DFT results

DFT-r2SCAN predicts that NiTe [I4/m] has a density of states within about 0.2 eV of the Fermi level of 0.644 states/eV per atom.
r²SCAN+D3(BJ) gives the (100) surface plane of PdYBC [P4/nmm, No. 129] (11.1 Å film) a density of states within about 0.2 eV of the Fermi level of 0.209 states/eV per atom.